Simulation summary

[DFT (r2SCAN)] Pt, neutral H_i, 27-atom cell, from the pure elements: defect formation energy = 0.71 eV
[SevenNet-0+D3(BJ) (machine-learned potential)] YSc2In3N6 (space group P3m1), neutral V_Sc (site 1 of 2), 36-atom cell, from the pure elements: defect formation energy = 6.38 eV
[LAK] Sn3GeSi2N8 (space group Pm) (remark: doubtful: it includes the strain energy of another functional's geometry): ΔEf = -0.27 eV per atom
[r2SCAN+rVV10] trigonal Ge2Bi2Te5, neutral Ge_i, 36-atom cell (remark: doubtful): net spin magnetization integrated over the cell = 0.443 Bohr magnetons, maximum atom-resolved spin moment = 0.044 Bohr magnetons